Relaxed structures from a DFT study of interstitial F at the metastable form of the coincidence interface of Si-terminated NiSi2(111) with N-terminated TiN(111)

They can include metastable forms and reference structures, such as a clean host or a free molecule. Learned potentials proposed many of the starting structures, and made any amorphous part.

A periodic cell (FN48Ni36Si72Ti36), relaxed in r2SCAN with the first 45 atoms held:
193
Lattice="9.52 3.2978 0 -7.616 6.5957 0 -0.0978 -0.2688 24.8727" pbc="T T T"
Ti 0.23 1.734 19.207
Ti 2.212 3.739 19.192
Ti -0.53 4.455 19.18
Ti 3.134 1.023 19.334
Ti -2.58 2.3 19.33
Ti -3.425 4.989 19.309
Ti -6.394 5.539 19.324
Ti 4.136 5.991 19.331
Ti 1.374 6.605 19.339
Ti 7.956 2.834 19.395
Ti 5.018 3.283 19.395
Ti -1.523 7.114 19.366
N 4.733 1.567 20.428
N 1.815 2.122 20.371
N -0.968 2.896 20.363
N 6.617 3.94 20.432
N 1.079 4.915 20.362
N 0.097 7.712 20.428
N 0.018 0.171 20.532
N 3.673 4.339 20.528
N -1.768 5.422 20.497
N -3.869 3.402 20.581
N -4.79 5.954 20.581
N 2.978 7.175 20.591
Si -5.063 4.414 21.464
Si 0.92 1.249 21.676
Si -1.271 4.122 21.666
Si 2.285 4.577 21.665
Si 6.45 4.294 22.107
Si 0.495 7.688 22.103
Si -3.096 7.839 22.106
Ni -3.22 3.271 22.644
Ni -4.995 6.576 22.648
Ni 2.54 6.683 22.647
Ni 0.652 3.313 22.863
Ni 8.339 3.252 22.881
Ni 4.474 3.402 22.885
Ni -1.339 6.583 22.905
Si -1.232 2.18 23.397
Si 2.574 2.246 23.407
Si 0.606 5.511 23.41
Si 6.363 2.216 23.459
Si -3.17 5.428 23.485
Si 4.391 5.565 23.486
Si 2.633 8.836 23.491
Si -3.101 3.57 0.07
Si -4.938 6.856 0.072
Si 2.654 6.923 0.071
Si 0.745 3.586 0.193
Si 4.52 3.63 0.211
Si 8.411 3.586 0.206
Si -1.183 6.834 0.223
Ni 2.656 2.44 0.916
Ni -1.2 2.495 0.907
Ni 6.455 2.482 0.912
Ni 0.781 5.815 0.92
Ni -3.086 5.739 0.966
Ni 4.525 5.824 0.969
Ni 2.691 9.087 0.964
Si 0.732 1.397 1.672
Si -4.974 4.689 1.735
Si -1.143 4.683 1.656
Si 2.643 4.663 1.668
Si 6.436 4.691 1.667
Si -3.066 7.958 1.678
Si 0.765 7.997 1.681
Si -1.177 2.484 3.226
Si 2.644 2.47 3.235
Si 6.451 2.483 3.24
Si 0.756 5.798 3.236
Si -3.083 5.773 3.259
Si 4.538 5.805 3.262
Si 2.656 9.086 3.259
Ni 0.723 1.397 3.995
Ni -1.145 4.689 3.963
Ni 2.642 4.662 3.986
Ni 6.444 4.678 3.979
Ni -3.074 7.972 4
Ni 0.751 7.994 4.008
Ni -4.982 4.701 4.054
Si -3.061 3.584 4.732
Si -1.158 6.884 4.747
Si 0.736 3.581 4.782
Si 4.551 3.577 4.771
Si 8.346 3.593 4.79
Si -4.992 6.9 4.811
Si 2.643 6.866 4.782
Si -1.149 4.689 6.299
Si 2.641 4.655 6.331
Si 6.457 4.674 6.321
Si -3.074 7.994 6.336
Si 0.755 7.981 6.348
Si 0.722 1.389 6.358
Si -4.993 4.706 6.358
Ni -3.064 3.597 6.98
Ni -1.156 6.885 7.017
Ni 0.726 3.588 7.075
Ni 4.562 3.582 7.062
Ni 8.341 3.585 7.09
Ni 2.661 6.839 7.064
Ni -4.989 6.913 7.125
Si -3.05 5.803 7.803
Si -1.162 2.474 7.942
Si 6.444 2.468 7.91
Si 0.722 5.781 7.892
Si 4.567 5.759 7.878
Si 2.617 9.047 7.901
Si 2.651 2.544 7.951
Si -3.092 3.646 9.247
Si 2.614 6.706 9.449
Si -1.233 6.867 9.419
Si 0.709 3.589 9.491
Si 4.606 3.567 9.518
Si -5.07 7.038 9.534
Si 8.306 3.508 9.551
Ni -3.19 5.926 10.009
Ni 6.443 2.386 10.141
Ni 0.608 5.818 10.129
Ni 0.648 1.39 10.224
Ni -1.486 2.366 10.172
Ni 2.721 2.666 10.215
Ni 4.695 5.731 10.156
Ni 2.533 8.854 10.152
Si -4.927 4.67 10.529
Si 4.569 1.5 11.197
Si 6.453 4.313 11.314
Si 0.465 7.83 11.268
F -1.489 3.973 11.362
Si -0.495 5.174 11.927
Si 2.274 3.763 12.15
Si 0.262 1.662 12.293
Si -6.282 5.535 12.299
Si 4.237 6.098 12.274
N 4.706 1.633 12.981
N 3.653 4.526 13.05
N 0.943 4.784 12.964
N 0.135 7.736 13.043
N 0.155 0.062 13.126
N 1.806 2.283 13.141
N 6.619 3.927 13.061
N -1.722 5.528 13.143
N 3 7.204 13.085
N -4.871 6.042 13.238
N -0.844 2.612 13.267
N -3.91 3.254 13.254
Ti 6.348 2.18 14.141
Ti -3.141 6.568 14.101
Ti -2.245 3.801 14.193
Ti 3.541 2.708 14.328
Ti -1.365 1.063 14.361
Ti 5.4 4.874 14.37
Ti 2.504 5.562 14.425
Ti -0.273 6.134 14.387
Ti 1.551 8.273 14.369
Ti 1.651 0.609 14.487
Ti 0.597 3.327 14.459
Ti -5.021 4.433 14.491
N 5.084 3.261 15.55
N -3.431 4.959 15.541
N -1.576 7.167 15.501
N 3.25 1.093 15.562
N 0.303 1.651 15.616
N -2.561 2.197 15.557
N 7.912 2.744 15.566
N 2.246 3.859 15.566
N -0.65 4.426 15.561
N -6.347 5.527 15.632
N 4.106 6.043 15.619
N 1.284 6.654 15.605
Ti 0.021 0.012 16.845
Ti 4.783 1.638 16.797
Ti 1.932 2.22 16.819
Ti -0.964 2.748 16.797
Ti -3.822 3.281 16.822
Ti 6.638 3.839 16.835
Ti 3.812 4.412 16.821
Ti 0.973 4.988 16.803
Ti -1.915 5.5 16.757
Ti -4.711 6.054 16.826
Ti 2.851 7.188 16.848
Ti 0.039 7.727 16.829
N 1.587 0.553 18.04
N 0.635 3.315 17.971
N -2.228 3.883 18.019
N 2.57 5.505 18.042
N -0.28 6.103 18.041
N -1.327 1.118 18.054
N 6.356 2.205 18.121
N 3.536 2.702 18.052
N -5.064 4.412 18.077
N 5.387 4.93 18.086
N -3.129 6.603 18.073
N 1.582 8.283 18.1

A periodic cell (N48Ni36Si72Ti36), relaxed in r2SCAN with the first 45 atoms held:
192
Lattice="9.52 3.2978 0 -7.616 6.5957 0 -0.0978 -0.2688 24.8727" pbc="T T T"
Ti 0.23 1.734 19.207
Ti 2.212 3.739 19.192
Ti -0.53 4.455 19.18
Ti 3.134 1.023 19.334
Ti -2.58 2.3 19.33
Ti -3.425 4.989 19.309
Ti -6.394 5.539 19.324
Ti 4.136 5.991 19.331
Ti 1.374 6.605 19.339
Ti 7.956 2.834 19.395
Ti 5.018 3.283 19.395
Ti -1.523 7.114 19.366
N 4.733 1.567 20.428
N 1.815 2.122 20.371
N -0.968 2.896 20.363
N 6.617 3.94 20.432
N 1.079 4.915 20.362
N 0.097 7.712 20.428
N 0.018 0.171 20.532
N 3.673 4.339 20.528
N -1.768 5.422 20.497
N -3.869 3.402 20.581
N -4.79 5.954 20.581
N 2.978 7.175 20.591
Si -5.063 4.414 21.464
Si 0.92 1.249 21.676
Si -1.271 4.122 21.666
Si 2.285 4.577 21.665
Si 6.45 4.294 22.107
Si 0.495 7.688 22.103
Si -3.096 7.839 22.106
Ni -3.22 3.271 22.644
Ni -4.995 6.576 22.648
Ni 2.54 6.683 22.647
Ni 0.652 3.313 22.863
Ni 8.339 3.252 22.881
Ni 4.474 3.402 22.885
Ni -1.339 6.583 22.905
Si -1.232 2.18 23.397
Si 2.574 2.246 23.407
Si 0.606 5.511 23.41
Si 6.363 2.216 23.459
Si -3.17 5.428 23.485
Si 4.391 5.565 23.486
Si 2.633 8.836 23.491
Si -3.079 3.577 0.076
Si -4.917 6.861 0.079
Si 2.674 6.93 0.08
Si 0.774 3.598 0.201
Si 4.546 3.641 0.218
Si 8.442 3.595 0.215
Si -1.159 6.846 0.231
Ni 2.687 2.447 0.929
Ni -1.169 2.508 0.92
Ni 6.482 2.499 0.925
Ni 0.802 5.827 0.941
Ni -3.059 5.747 0.979
Ni 4.55 5.836 0.982
Ni 2.725 9.091 0.989
Si 0.763 1.407 1.69
Si -1.116 4.695 1.686
Si 2.671 4.673 1.683
Si 6.468 4.709 1.691
Si -3.032 7.966 1.697
Si 0.793 8.012 1.708
Si -4.935 4.695 1.773
Si -1.125 2.506 3.248
Si 2.696 2.479 3.254
Si 6.502 2.509 3.264
Si -3.031 5.785 3.282
Si 0.798 5.819 3.264
Si 4.588 5.818 3.286
Si 2.718 9.094 3.294
Ni 0.778 1.41 4.018
Ni -1.1 4.708 4.009
Ni 2.686 4.672 4.005
Ni 6.5 4.712 4.015
Ni -3.012 7.985 4.028
Ni 0.798 8.023 4.046
Ni -4.908 4.702 4.114
Si -2.991 3.601 4.84
Si 0.785 3.595 4.818
Si 4.609 3.598 4.787
Si 8.4 3.626 4.835
Si -4.93 6.914 4.838
Si -1.101 6.903 4.804
Si 2.694 6.878 4.802
Si 0.793 1.411 6.39
Si -4.89 4.704 6.429
Si -1.084 4.712 6.362
Si 2.705 4.674 6.358
Si 6.529 4.714 6.368
Si -2.993 8.006 6.372
Si 0.818 8.018 6.392
Ni -2.952 3.605 7.147
Ni 0.788 3.6 7.116
Ni 4.637 3.606 7.068
Ni 8.409 3.638 7.148
Ni -4.907 6.924 7.144
Ni -1.077 6.908 7.095
Ni 2.725 6.851 7.077
Si 6.519 2.508 7.939
Si 2.734 2.564 7.945
Si -2.976 5.823 7.898
Si 0.801 5.791 7.94
Si 4.649 5.784 7.914
Si 2.691 9.06 7.91
Si -1.062 2.507 8.11
Si 0.777 3.647 9.547
Si 4.692 3.642 9.521
Si -2.898 3.733 9.535
Si 2.683 6.757 9.453
Si -1.157 6.937 9.533
Si -4.972 7.082 9.543
Si 8.383 3.641 9.62
Ni -3.108 5.999 10.108
Ni 0.758 1.417 10.223
Ni 6.534 2.502 10.17
Ni 2.791 2.747 10.197
Ni 4.717 5.799 10.162
Ni 0.696 5.857 10.181
Ni 2.582 8.899 10.156
Ni -1.218 2.65 10.469
Si -4.871 4.729 10.554
Si 4.628 1.575 11.197
Si 6.532 4.477 11.326
Si 0.506 7.86 11.291
Si -0.578 4.849 11.794
Si 2.284 3.759 12.145
Si 0.257 1.677 12.279
Si -6.295 5.544 12.299
Si 4.219 6.102 12.271
N 0.936 4.768 12.914
N 4.718 1.641 12.98
N 3.653 4.527 13.045
N -1.75 5.393 13.007
N 0.132 7.738 13.038
N 0.144 0.078 13.119
N 1.799 2.277 13.123
N 6.627 3.954 13.06
N 2.988 7.21 13.079
N -0.873 2.648 13.227
N -4.878 6.037 13.233
N -3.93 3.252 13.257
Ti 6.347 2.182 14.135
Ti -3.134 6.546 14.067
Ti -2.259 3.792 14.188
Ti 3.54 2.7 14.327
Ti -0.284 6.096 14.254
Ti -1.371 1.071 14.352
Ti 0.594 3.327 14.448
Ti 5.39 4.876 14.368
Ti 2.483 5.56 14.409
Ti 1.545 8.273 14.37
Ti 1.652 0.612 14.477
Ti -5.034 4.43 14.49
N 5.082 3.257 15.545
N -0.656 4.426 15.533
N -3.439 4.958 15.53
N -1.578 7.151 15.452
N 3.25 1.087 15.553
N 0.299 1.654 15.605
N -2.568 2.191 15.56
N 7.905 2.748 15.557
N 2.241 3.857 15.556
N -6.356 5.527 15.627
N 4.092 6.04 15.614
N 1.257 6.645 15.576
Ti -1.914 5.5 16.732
Ti 0.013 0.014 16.838
Ti 4.774 1.635 16.786
Ti 1.925 2.221 16.812
Ti -0.968 2.748 16.793
Ti -3.827 3.283 16.822
Ti 6.633 3.835 16.835
Ti 3.805 4.411 16.816
Ti 0.962 4.99 16.786
Ti -4.718 6.055 16.82
Ti 2.848 7.187 16.846
Ti 0.025 7.716 16.799
N 1.583 0.554 18.036
N 3.533 2.7 18.047
N 0.633 3.317 17.965
N -2.229 3.885 18.012
N 2.562 5.505 18.035
N -0.286 6.1 18.031
N -1.329 1.119 18.052
N 6.352 2.2 18.113
N -5.069 4.412 18.074
N 5.383 4.93 18.084
N -3.13 6.6 18.065
N 1.573 8.279 18.089

A periodic cell (FN48Ni36Si72Ti36), relaxed in r2SCAN with the first 45 atoms held:
193
Lattice="9.52 3.2978 0 -7.616 6.5957 0 -0.0978 -0.2688 24.8727" pbc="T T T"
Ti 0.23 1.734 19.207
Ti 2.212 3.739 19.192
Ti -0.53 4.455 19.18
Ti 3.134 1.023 19.334
Ti -2.58 2.3 19.33
Ti -3.425 4.989 19.309
Ti -6.394 5.539 19.324
Ti 4.136 5.991 19.331
Ti 1.374 6.605 19.339
Ti 7.956 2.834 19.395
Ti 5.018 3.283 19.395
Ti -1.523 7.114 19.366
N 4.733 1.567 20.428
N 1.815 2.122 20.371
N -0.968 2.896 20.363
N 6.617 3.94 20.432
N 1.079 4.915 20.362
N 0.097 7.712 20.428
N 0.018 0.171 20.532
N 3.673 4.339 20.528
N -1.768 5.422 20.497
N -3.869 3.402 20.581
N -4.79 5.954 20.581
N 2.978 7.175 20.591
Si -5.063 4.414 21.464
Si 0.92 1.249 21.676
Si -1.271 4.122 21.666
Si 2.285 4.577 21.665
Si 6.45 4.294 22.107
Si 0.495 7.688 22.103
Si -3.096 7.839 22.106
Ni -3.22 3.271 22.644
Ni -4.995 6.576 22.648
Ni 2.54 6.683 22.647
Ni 0.652 3.313 22.863
Ni 8.339 3.252 22.881
Ni 4.474 3.402 22.885
Ni -1.339 6.583 22.905
Si -1.232 2.18 23.397
Si 2.574 2.246 23.407
Si 0.606 5.511 23.41
Si 6.363 2.216 23.459
Si -3.17 5.428 23.485
Si 4.391 5.565 23.486
Si 2.633 8.836 23.491
Si -3.089 3.568 0.071
Si -4.928 6.853 0.073
Si 2.665 6.916 0.073
Si 0.759 3.582 0.196
Si 4.535 3.631 0.213
Si 8.428 3.581 0.209
Si -1.175 6.834 0.226
Ni 2.674 2.435 0.918
Ni -1.186 2.492 0.912
Ni 6.468 2.487 0.917
Ni 0.791 5.812 0.92
Ni -3.079 5.736 0.974
Ni 4.542 5.825 0.975
Ni 2.711 9.073 0.97
Si 0.749 1.386 1.665
Si -1.133 4.682 1.66
Si 2.659 4.662 1.664
Si 6.451 4.693 1.684
Si -3.047 7.954 1.688
Si 0.777 7.994 1.686
Si -4.955 4.681 1.764
Si -1.157 2.479 3.232
Si 2.67 2.456 3.237
Si 6.473 2.483 3.249
Si 0.774 5.792 3.237
Si -3.066 5.764 3.271
Si 4.566 5.798 3.273
Si 2.687 9.062 3.268
Ni 0.746 1.372 3.976
Ni -1.129 4.689 3.968
Ni 2.666 4.654 3.975
Ni 6.47 4.681 4.012
Ni -3.043 7.964 4.018
Ni 0.768 7.988 4.012
Ni -4.949 4.681 4.108
Si 0.757 3.563 4.746
Si -3.022 3.58 4.792
Si 4.574 3.574 4.779
Si 8.373 3.584 4.802
Si -4.967 6.893 4.817
Si -1.13 6.876 4.775
Si 2.657 6.851 4.79
Si 0.745 1.355 6.335
Si 2.672 4.637 6.316
Si -1.127 4.677 6.305
Si -4.949 4.678 6.417
Si 6.485 4.672 6.355
Si -3.034 7.978 6.352
Si 0.777 7.976 6.351
Ni 0.748 3.545 7.008
Ni -3 3.58 7.08
Ni 4.586 3.57 7.073
Ni 8.367 3.572 7.113
Ni 2.665 6.809 7.077
Ni -4.962 6.906 7.129
Ni -1.112 6.87 7.064
Si -3.027 5.811 7.845
Si 2.686 2.537 7.938
Si 6.469 2.475 7.921
Si 0.745 5.731 7.886
Si 4.598 5.75 7.884
Si 2.649 9.026 7.892
Si -1.109 2.444 8.023
Si 0.783 3.561 9.326
Si -3.008 3.672 9.398
Si 4.614 3.635 9.544
Si 2.642 6.748 9.454
Si -1.161 6.93 9.463
Si -5.035 7.103 9.548
Si 8.331 3.533 9.583
Ni 0.748 5.769 10.097
Ni -3.121 5.994 10.083
Ni 2.576 8.897 10.146
Ni 0.65 1.432 10.193
Ni 6.445 2.465 10.151
Ni 2.711 2.75 10.232
Ni 4.683 5.809 10.159
Ni -1.436 2.474 10.343
Si -4.91 4.732 10.513
Si 4.559 1.571 11.214
Si 0.512 7.859 11.213
Si 6.49 4.397 11.334
F -0.389 4.688 11.36
Si -2.021 4.833 11.558
Si 2.255 3.863 12.213
Si 0.239 1.718 12.267
Si -6.296 5.557 12.31
Si 4.227 6.111 12.284
N 4.689 1.632 12.995
N 0.135 7.706 12.971
N 0.141 0.095 13.103
N 1.79 2.316 13.111
N 6.633 3.939 13.063
N 3.711 4.538 13.068
N 3.006 7.224 13.085
N -0.872 2.668 13.242
N 1.126 4.884 13.21
N -1.943 5.426 13.157
N -4.886 6.05 13.24
N -3.918 3.267 13.261
Ti 6.343 2.168 14.137
Ti -0.266 6.061 14.135
Ti -3.205 6.601 14.18
Ti -1.349 1.061 14.346
Ti 3.544 2.728 14.333
Ti -2.246 3.765 14.269
Ti 0.601 3.368 14.429
Ti 5.41 4.88 14.369
Ti 1.533 8.272 14.352
Ti 1.631 0.628 14.481
Ti -5.03 4.439 14.502
Ti 2.522 5.558 14.46
N 7.904 2.741 15.55
N -0.65 4.438 15.538
N -1.566 7.148 15.451
N 3.232 1.104 15.57
N 0.298 1.662 15.612
N -2.559 2.184 15.579
N 5.088 3.26 15.55
N 2.255 3.859 15.592
N -3.452 4.96 15.573
N -6.362 5.531 15.628
N 4.129 6.049 15.643
N 1.248 6.643 15.556
Ti -1.907 5.511 16.742
Ti 0.004 0.005 16.839
Ti 4.772 1.638 16.792
Ti 1.934 2.213 16.815
Ti -0.96 2.743 16.801
Ti -3.826 3.288 16.846
Ti 6.645 3.836 16.824
Ti 3.826 4.418 16.841
Ti 0.957 4.993 16.791
Ti -4.728 6.059 16.837
Ti 0.024 7.718 16.8
Ti 2.857 7.195 16.86
N 1.577 0.553 18.041
N 0.634 3.317 17.969
N -2.218 3.889 18.019
N 2.566 5.505 18.038
N -0.285 6.104 18.035
N -1.327 1.116 18.056
N 6.352 2.2 18.112
N 3.532 2.703 18.052
N -5.067 4.415 18.084
N 5.394 4.929 18.092
N -3.134 6.605 18.068
N 1.571 8.278 18.09

A slab (FN48Ni36Si72Ti36), relaxed in r2SCAN with the first 45 atoms held:
193
Lattice="9.52 3.2978 0 -7.616 6.5957 0 0 0 37.06" pbc="T T F"
Ti 0.23 1.734 12.432
Ti 2.212 3.739 12.417
Ti -0.53 4.455 12.404
Ti -3.425 4.989 12.533
Ti -6.394 5.539 12.548
Ti -2.58 2.3 12.554
Ti 7.956 2.834 12.62
Ti 5.018 3.283 12.619
Ti 4.136 5.991 12.556
Ti 1.374 6.605 12.563
Ti -1.523 7.114 12.591
Ti -4.482 7.619 12.559
N 1.815 2.122 13.595
N -0.968 2.896 13.588
N 1.079 4.915 13.586
N 6.617 3.94 13.657
N -1.768 5.422 13.721
N 0.097 7.712 13.653
N -2.883 8.163 13.653
N 0.018 0.171 13.757
N -3.869 3.402 13.806
N 3.673 4.339 13.753
N -4.79 5.954 13.805
N 2.978 7.175 13.816
Si -5.063 4.414 14.689
Si 0.92 1.249 14.901
Si -1.271 4.122 14.89
Si 2.285 4.577 14.89
Si 6.45 4.294 15.331
Si 0.495 7.688 15.328
Si -3.096 7.839 15.33
Ni -3.22 3.271 15.869
Ni -4.995 6.576 15.873
Ni 2.54 6.683 15.871
Ni 0.652 3.313 16.087
Ni 8.339 3.252 16.106
Ni 4.474 3.402 16.109
Ni -1.339 6.583 16.13
Si -1.232 2.18 16.622
Si 2.574 2.246 16.631
Si 0.606 5.511 16.635
Si 6.363 2.216 16.683
Si -3.17 5.428 16.709
Si 4.391 5.565 16.71
Si 2.633 8.836 16.715
N 0.004 0.007 6.516
N 4.776 1.659 6.526
N 1.918 2.204 6.501
N -0.951 2.757 6.5
N -3.806 3.308 6.519
N 6.666 3.854 6.528
N 3.822 4.407 6.516
N 0.964 4.966 6.5
N -1.897 5.514 6.512
N -4.75 6.053 6.518
N 2.866 7.162 6.52
N 0.007 7.715 6.527
Ti 1.592 0.561 7.322
Ti -1.262 1.108 7.331
Ti 3.501 2.761 7.33
Ti 0.643 3.31 7.298
Ti -2.212 3.861 7.318
Ti -5.069 4.409 7.335
Ti 5.408 4.957 7.342
Ti 2.549 5.506 7.322
Ti -0.311 6.06 7.326
Ti -3.167 6.612 7.337
Ti 1.592 8.252 7.342
Ti 6.355 2.21 7.362
N 0.315 1.654 8.839
N 2.24 3.852 8.838
N -0.625 4.42 8.835
N -2.549 2.211 8.867
N 7.933 2.769 8.886
N 5.084 3.298 8.885
N -3.481 4.961 8.879
N -6.343 5.509 8.883
N 4.133 6.053 8.883
N 1.288 6.622 8.866
N -1.567 7.162 8.881
N -4.426 7.69 8.865
Ti 0.003 0.01 10.014
Ti 1.914 2.192 9.978
Ti -0.959 2.765 9.973
Ti -3.813 3.312 10.035
Ti 3.82 4.407 10.013
Ti 0.976 4.97 9.973
Ti -1.896 5.514 9.998
Ti -4.751 6.046 10.036
Ti 2.873 7.166 10.043
Ti 6.653 3.863 10.067
Ti 0.024 7.722 10.061
Ti -2.845 8.24 10.06
N 1.58 0.55 11.249
N 0.642 3.308 11.178
N -2.216 3.877 11.239
N 2.562 5.499 11.249
N 6.355 2.213 11.346
N 3.509 2.708 11.268
N -5.07 4.408 11.297
N 8.212 4.427 11.269
N 5.385 4.945 11.3
N -0.27 6.092 11.259
N -3.146 6.6 11.29
N 1.592 8.277 11.301
Si -3.19 3.295 18.176
Si -5.028 6.576 18.18
Si 2.568 6.647 18.179
Si 0.66 3.309 18.301
Si 8.325 3.315 18.313
Si 4.43 3.358 18.317
Si -1.273 6.56 18.329
Ni -1.286 2.225 19.029
Ni 2.571 2.161 19.034
Ni 6.363 2.216 19.011
Ni 0.69 5.541 19.028
Ni -3.177 5.461 19.077
Ni 4.439 5.55 19.088
Ni 2.6 8.809 19.085
Si 0.645 1.12 19.799
Si -1.233 4.414 19.787
Si 2.553 4.392 19.785
Si 6.35 4.418 19.799
Si -3.146 7.678 19.8
Si 0.666 7.723 19.802
Si -5.061 4.413 19.866
Si -1.254 2.215 21.359
Si 2.576 2.182 21.362
Si 6.365 2.211 21.353
Si -3.164 5.484 21.381
Si 0.674 5.523 21.352
Si 4.462 5.527 21.393
Si 2.572 8.804 21.391
Ni 0.65 1.117 22.141
Ni -1.225 4.425 22.112
Ni 2.562 4.384 22.111
Ni 6.37 4.406 22.137
Ni -3.133 7.676 22.134
Ni 0.643 7.719 22.138
Ni -5.066 4.417 22.21
Si -3.133 3.32 22.898
Si 0.653 3.311 22.91
Si 4.468 3.285 22.891
Si 8.274 3.31 22.933
Si -5.054 6.624 22.948
Si 2.538 6.593 22.899
Si -1.236 6.603 22.95
Si 0.662 1.11 24.496
Si -5.067 4.435 24.519
Si -1.234 4.424 24.465
Si 2.561 4.386 24.454
Si 6.387 4.403 24.472
Si -3.13 7.688 24.485
Si 0.645 7.71 24.485
Ni -3.127 3.334 25.187
Ni 0.657 3.311 25.225
Ni 4.481 3.283 25.183
Ni 2.525 6.586 25.191
Ni 8.289 3.304 25.262
Ni -5.044 6.643 25.276
Ni -1.234 6.597 25.292
Si 4.465 5.504 25.884
Si -1.269 2.206 26.024
Si 2.582 8.788 26.029
Si 2.58 2.233 26.076
Si 6.385 2.216 26.061
Si -3.163 5.526 26.094
Si 0.656 5.502 26.105
Si 0.577 3.244 27.526
Si 4.489 3.3 27.565
Si -3.194 3.364 27.552
Si 2.516 6.551 27.585
Si 8.35 3.319 27.694
Si -1.248 6.596 27.695
Si -5.109 6.727 27.764
Ni 4.453 5.504 28.056
Ni 6.384 2.222 28.328
Ni -1.405 2.27 28.273
Ni 2.672 8.659 28.285
Ni 2.595 2.371 28.359
Ni -3.182 5.542 28.381
Ni 0.66 5.456 28.42
Ni 0.594 1.11 28.957
Si -1.321 4.411 29.129
Si 6.251 4.456 29.129
Si -3.158 7.766 29.093
Si 4.516 7.574 29.154
Si 0.638 7.71 29.183
Si 2.703 4.539 29.275
Si 0.71 3.129 30.023
Si 1.93 9.363 30.33
Si 4.528 5.54 30.51
F 2.585 9.024 31.749
